Calculated properties

1. amorphous InGaZnO4, O atom (bonded to 2 In, 1 Ga and 1 Zn at 1.84 to 2.31 Å), defect-free, quenched sample 1: r²SCAN (remark: such values missed their lab check; a learned potential made the glass) ¹⁷O quadrupole coupling C_Q (eQV_zz/h) 4.51 MHz, EFG asymmetry parameter η 0.26
2. amorphous In-Ga-Zn-O (In:Ga:Zn = 3:1:2), O atom (bonded to 2 In and 2 Zn at 2.00 to 2.26 Å), quenched structure 4, no defects: LAK on r2SCAN geometries (remark: such values missed their lab check; a learned potential made the glass) ¹⁷O quadrupole coupling C_Q (eQV_zz/h) 2.36 MHz
3. amorphous In-Ga-Zn oxide (In:Ga:Zn = 1:3:2), O atom (bonded to 2 Ga and 1 Zn; to 2 Ga and 2 Zn without the defect; 3.20 Å from the defect) at an O vacancy holding one H (charge -1; as H on metal; the missing O was bonded to 1 Ga and 3 Zn; nearest metals Ga at 1.6 Å, Zn at 1.6 Å, Ga at 2.0 Å, Ga at 3.2 Å and Ga at 3.3 Å): LAK on r2SCAN geometries (remark: such values missed their lab check; a learned potential made the glass; it may ionize in a larger cell; metals trap two of the electrons, and in HSE06 such forms are almost never as stable as charge +1) ¹⁷O quadrupole coupling C_Q (eQV_zz/h) -3.54 MHz
4. amorphous Ga2O3 (a-Ga2O3), O atom (bonded to 3 Ga at 1.83 to 1.98 Å) (the higher in coupling of 2 such), quenched structure 1, no defects: LAK on r2SCAN geometries (remark: such values missed their lab check; a learned potential made the glass) ¹⁷O quadrupole coupling C_Q (eQV_zz/h) 5.63 MHz
5. amorphous In-Ga-Zn oxide (In:Ga:Zn = 2:1:1), O atom (bonded to 2 In and 1 Ga; 3.40 Å from the defect) at an O vacancy (charge 0; the missing O was bonded to 2 In, 1 Ga and 1 Zn; nearest metals Zn at 1.4 Å, In at 2.3 Å, In at 2.4 Å, Ga at 2.4 Å and Zn at 3.5 Å): r²SCAN (remark: such values missed their lab check; a learned potential made the glass; it may ionize in a larger cell) ¹⁷O quadrupole coupling C_Q (eQV_zz/h) 3.50 MHz, EFG asymmetry parameter η 0.21
6. a-In-Zn-O (cation ratio In:Zn = 1:1), O atom (bonded to 3 In and 1 Zn; 2.71 Å from the defect) at an O vacancy holding one H (charge +1; as H on metal; the missing O was bonded to 3 In and 1 Zn; nearest metals In at 2.0 Å, In at 2.3 Å, In at 2.5 Å, Zn at 2.6 Å and Zn at 2.6 Å): LAK on r2SCAN geometries (remark: such values missed their lab check; a learned potential made the glass) ¹⁷O quadrupole coupling C_Q (eQV_zz/h) 3.00 MHz
7. a-In-Zn-O (cation ratio In:Zn = 1:5), O atom (bonded to 1 In and 3 Zn at 1.96 to 2.14 Å), quenched structure 1, no defects: HSE06 on r2SCAN geometries (remark: such values missed their lab check; a learned potential made the glass) ¹⁷O quadrupole coupling C_Q (eQV_zz/h) -2.13 MHz
8. amorphous Ga-Zn oxide (Ga:Zn = 1:1), O atom (bonded to 2 Ga and 1 Zn; 1.71 Å from the defect) at interstitial H (charge +1; as a hydroxyl; nearest metals Ga at 2.2 Å, Zn at 2.4 Å, Zn at 2.5 Å, Zn at 2.6 Å and Ga at 2.7 Å): r²SCAN (remark: such values missed their lab check; a learned potential made the glass) ¹⁷O quadrupole coupling C_Q (eQV_zz/h) 4.25 MHz, EFG asymmetry parameter η 0.41